{"formula": "hexagonal NiCrSb₂", "sg": "P6₃/mmc", "case": "at the lattice parameters of NiWSb₂", "xc": "MACE-MPA-0 (machine-learned potential)", "bulk modulus B0 [GPa]": 60}